DFT results

Ag2CuIn (I-4m2) by MACE-MPA-0 (machine-learned potential) -> shear modulus (VRH average) 17.86 GPa, Hill Young's modulus EH 49.88 GPa, stiffness matrix element C11 89.63 GPa, stiffness matrix element C12 77.87 GPa, stiffness matrix element C13 73.09 GPa, stiffness matrix element C33 93.72 GPa
MgZnSn2O6 (R3, No. 146) by SevenNet-0 (machine-learned potential) -> shear modulus (VRH average) 51.11 GPa, Hill Young's modulus EH 137.0 GPa, stiffness matrix element C11 254.9 GPa, stiffness matrix element C12 124.8 GPa, stiffness matrix element C13 88.90 GPa, stiffness matrix element C33 194.0 GPa
Ti2MnIr (P4/mmm, No. 123) by PET-OMat-S (machine-learned potential) -> shear modulus (VRH average) 98.00 GPa, Hill Young's modulus EH 253.4 GPa, stiffness matrix element C11 358.1 GPa, stiffness matrix element C12 116.8 GPa, stiffness matrix element C13 126.2 GPa, stiffness matrix element C33 380.1 GPa
ZnTiCS (R3m, No. 160) by PBE -> shear modulus (VRH average) 27.66 GPa, Hill Young's modulus EH 72.27 GPa, stiffness matrix element C11 122.6 GPa, stiffness matrix element C12 46.80 GPa, stiffness matrix element C13 31.43 GPa